First-principles data

Crystal & Space group & Theory & Remark & Result \\
\hline
Mn-Ir-Al compound Mn4IrAl & Amm2, #38 & r²SCAN & - & largest atom-resolved magnetic moment 3.70 μ_B; saturation magnetization 0.00 T; magnitude of the spin polarization at the Fermi level 0.00 %; lowest energy among non-FM spin configurations, referenced to FM -204 meV per magnetic atom \\
gallium tantalum oxide (Ga2TaO5) & Pna2_1, #33 & r²SCAN & - & calculated lowest direct bandgap 3.26 eV \\
RaAg2Au4 & P42/mnm & r²SCAN & - & cell volume per atom 22.1 Å³ per atom \\
Li5Fe4SiO4(PO4)3 & P1, #1 & r2SCAN+U & - & calculated density 3.13 g/cm3; energy relative to competing phases 66 meV per atom \\
Cs-Cr-Ag-Bi compound Cs36CrAg17Bi18 & P-1, #2 & r²SCAN & the magnetic order is undecided & magnetization M 0.07 μB/atom \\
calcium lead bismuth oxide (CaPbBi2O8) & P2, #3 & HSE06 & - & K_HSE06 121 GPa; elastic shear modulus μ at the HSE06 level 48 GPa; E (HSE06) 126 GPa \\
tungsten beryllium carbide (W2Be2C3) & P6_3/mmc, #194 & r²SCAN & - & bulk modulus B 322 GPa \\
scandium iron silicide (Sc2Fe3Si3) & Cmcm, #63 & r²SCAN & - & formation energy from the elements -0.45 eV/atom \\